Calculated properties

Calculations on the etch step (*Si)(*SiH)2SiF + HF(g) + H2O(g) → (*SiH)2SiF2 + *SiH + H2O(g) (HF breaking the Si-Si back bond, with H2O as the proton's relay) on H-terminated Si(110) (one H per surface Si atom) (periodic slab with a lateral area of 1.25 nm²) with r2SCAN+rVV10 (remark: the saddle covers only part of the step) yield an outward dipole moment of the cell at the TS relative to the unreacted surface of 0.32 e Å, a transition-state Hirshfeld charge of the reacting fluorine atom of -0.14 e and a transition-state Hirshfeld charge of the reacting oxygen atom of -0.08 e.

With r2SCAN+rVV10, we obtain for the etch step *Zr + *OH + HBr(g) → *Zr-Br + H2O(g) (HBr turning OH into H2O) on hydroxylated monoclinic ZrO2(001), with 7.5 bridging OH per nm² (1.07 nm² cell) a shift in the out-of-plane dipole per cell relative to the pre-step surface (positive toward vacuum, after reaction and loss of any volatile product) of -0.31 e Å.

With r2SCAN+rVV10, we obtain for the etch step (*N)2(*NH)SiF + HF(g) + H2O(g) → (*N)2SiF2···*NH2 + H2O(g) (HF adding across the Si-N back bond (to *NH), with H2O as the proton's relay; biaxially strained by +4%) on β-Si3N4(0001) with surface group densities of 6.0 nm⁻² for NH2 and 6.0 nm⁻² for NH (periodic slab with a lateral area of 1.62 nm²) (remark: the saddle covers only part of the step) an outward dipole moment of the cell at the TS relative to the unreacted surface of -0.84 e Å.

With r2SCAN+rVV10, we obtain for the reaction H2O → OH* + H* (dissociative adsorption) on clean α-quartz SiO2(0001) with its dangling bonds closed by Si-O-Si linkages (periodic cell with a 1.44 nm² cross section) (remark: the saddle covers only part of the step) an outward dipole moment of the cell at the transition state relative to the unreacted surface of 0.28 e Å.